Formula	Space group	System	Functional	Remark	Net spin on the atom (in its Voronoi cell) [electrons]
4H-SiC	P63mc	B on C's site next to B on C's site, 4H polytype, charge +1, spin 1/2, on the quasi-cubic site of C and the quasi-cubic site of C, about C1 symmetry, nucleus: Si with 2 C at 1.83 to 1.84 Å and 2 B at 1.97 to 1.98 Å, 1.98 Å from the atom with the most spin	DD-PBE0 on HSE06 geometries	probably depends on the cell's size	0.001
β-silicon nitride	-	complex formed by C substituting for N and P substituting for Si, charge +1, spin 1/2, on the N site with 3 Si at a mean 1.73 Å, about Cs symmetry, nucleus: P with 3 N at 1.66 Å and 1 C at 1.74 Å, part of the defect, 1.74 Å from the atom with the most spin	DD-PBE0 on HSE06 geometries	-	0.029
α-quartz silica	-	complex formed by P substituting for Si and a F interstitial defect, charge +1, spin 1/2, about C1 symmetry, nucleus: Si with 4 O at 1.62 to 1.88 Å and 1 F at 1.64 Å, 1.88 Å from the atom with the most spin	PBEsol on HSE06 geometries	HSE06, which gave the structure, may spread the hole too far	-0.009
monoclinic hafnium oxide	-	W substituting for Hf, charge -2, spin 1, about C1 symmetry, nucleus: W with 6 O at 2.03 to 2.36 Å, part of the defect and with the most spin	PBEsol on HSE06 geometries	this charge is never the stable one	1.385